DFT results

Compound	Symmetry	Method	Surface energy [J/m²]
(42-1) V4Rh surface	C2/m, no. 12	r2SCAN meta-GGA	2.99